{"formula": "MgTi4InC2", "sg": "P-6m2", "xc": "DFT (r2SCAN)", "permittivity at 633 nm (ε1)": 6.2, "permittivity at 633 nm (ε2)": 17}
{"formula": "MnSbSe3", "sg": "Pnma", "xc": "r2SCAN+rVV10", "electrons per atom (filled shells, Mn 3d)": 5.3, "band centre from the Fermi level (filled shells, Mn 3d) [eV]": -3.57, "electrons per atom (filled shells, Sb 5s)": 1.9, "band centre from the Fermi level (filled shells, Sb 5s) [eV]": -9.01, "electrons per atom (filled shells, Sb 5p)": 2.5, "electrons per atom (filled shells, Se 4p)": 4.6}